DFT (r2SCAN) run on amorphous InGaZnO4 of low density (5.24 g/cm³), Ga atom (bonded to 4 O; 3.50 Å from the defect) at an O vacancy holding one H (charge -1; as H on metal; the missing O was bonded to 2 Ga and 1 Zn; nearest metals Ga at 1.8 Å, Ga at 1.9 Å, Zn at 2.4 Å, Zn at 3.1 Å and Zn at 3.3 Å) (remark: such values missed their lab check; a learned potential made the glass; metals trap two of the electrons, and in HSE06 such forms are almost never as stable as charge +1) finished: C_Q(⁷¹Ga) = -8.7 MHz, asymmetry parameter η of the electric field gradient tensor = 0.74